Calculated properties

RbCrSnSe4 [Pm], neutral Se vacancy (site 1 of 4), 28-atom cell, from the pure elements by DFT-PBEsol (remark: doubtful: the cells may differ in a second way, such as a distortion that only some of them made, so their differences needn't come from the stated change) => E<sub>form</sub> 1.29 eV
Ga<sub>8</sub>P<sub>7</sub>As [P1], neutral vacancy on the Ga sublattice (V<sub>Ga</sub>) (site 5 of 8), 32-atom cell, from the pure elements by DFT (LDA) (remark: doubtful: it includes the strain energy of another functional's geometry) => E<sub>form</sub> 4.41 eV